Calculated properties

Compound & Space group & Method & Result \\
\hline
Al₆Ni₂PtCoRu₂ & I4mm & SevenNet-0 (machine-learned potential) & arithmetic mean of the Voigt and Reuss shear moduli 41.05 GPa; Hill-averaged Young's modulus 114.5 GPa; highest zone-center phonon frequency of the computed cell 332.5 cm⁻¹; enthalpy of mixing ΔH_mix from the P4mm end members RuPtNiAl₃ and RuCoNiAl₃ 8.785 meV per atom; Poisson's ratio (Voigt–Reuss–Hill average) 0.394; longitudinal wave velocity of the polycrystalline aggregate 5.477 km s⁻¹ \\
RuCrVTa & P4mm & PBEsol & electronic DOS in a window of about ±0.2 eV centered on the Fermi energy 0.468 states/eV per atom; Fermi-surface average of vF 3.401 10⁵ m/s; arithmetic mean of the Voigt and Reuss shear moduli 101.1 GPa; Hill-averaged Young's modulus 268.3 GPa; C11 456.7 GPa; C12 141.6 GPa \\